DFT results

We ran HSE on Lu2ZnSe4 (lutetium zinc selenide) (Fd-3m, #227) and found that its theoretical direct gap Eg^dir is 1.09 eV.
When CdHfN2 (R-3m) is calculated with r²SCAN, the theoretical direct gap Eg^dir is 2.57 eV.
When Na5YW4O16 (I41/a) is calculated with HSE, the theoretical direct gap Eg^dir is 5.74 eV.
When CdGeO3 (C2/c, #15) is calculated with HSE, the theoretical direct gap Eg^dir is 3.47 eV, the density is 5.88 g/cc and the formation energy ΔEcp relative to the most competing phases is 1 meV per atom. When it is measured, the density is 5.7 g/cm³ (diopside type, direct density measurement).
We ran HSE on Mg2PbAs2 (magnesium lead arsenide) (P-3m1, #164) and found that its theoretical direct gap Eg^dir is 0.88 eV.
We ran HSE on NbSBr3 (C2, #5) and found that its theoretical direct gap Eg^dir is 2.86 eV.
We ran PBE0 on NaAsF6 (R-3, #148) and found that its theoretical direct gap Eg^dir is 9.09 eV and its density is 2.83 g/cc.
We ran HSE on LuNO2Cl2 (Amm2, #38) and found that its theoretical direct gap Eg^dir is 4.65 eV.
We ran r²SCAN on SrZrO3 (strontium zirconium oxide) (P4mm, #99) and found that its theoretical direct gap Eg^dir is 4.25 eV.
We ran HSE on Na2PdCl4 (sodium palladium chloride) (P4/mmm, #123) and found that its theoretical direct gap Eg^dir is 2.82 eV.
When HfSeS (P21/m) is calculated with HSE, the theoretical direct gap Eg^dir is 1.69 eV.
We ran HSE on Ca3AsN (Pnma) and found that its theoretical direct gap Eg^dir is 1.70 eV, its density is 3.24 g/cc and its formation energy ΔEcp relative to the most competing phases is -135 meV per atom.
When Cr2Se2IBr (Pmmm, #47) is calculated with HSE, the theoretical direct gap Eg^dir is 0.64 eV.
We ran HSE on stannite HgCu2GeTe4 (I-42m, #121) and found that its theoretical direct gap Eg^dir is 0.42 eV, its density is 6.56 g/cc and its formation energy ΔEcp relative to the most competing phases is -14 meV per atom. In experiments on it, the density is 6.783 g/cm³ (stannite, 300 K, X-ray).
When Cs2TiMo3O12 (cesium titanium molybdenum oxide) (R3, #146) is calculated with BEEF-vdW, the theoretical direct gap Eg^dir is 2.62 eV.
We ran HSE on CdSnAsP (I212121) and found that its theoretical direct gap Eg^dir is 0.75 eV.